Calculated properties

TS geometry for migration of atomic sulfur into Ru(10$\bar{1}$1), 1.5 sulfur atoms per square nanometre, between its most stable site on the surface and its most stable site 2.15 to 4.3 Å down by rev-vdW-DF2 (remark: the saddle leads to a state with a displaced host atom) => lower transverse-mode frequency of sulfur in the rigid-lattice approximation 282 cm-1, wavenumber ν̃ of the higher of two localised S modes across the path in a static lattice 343 cm-1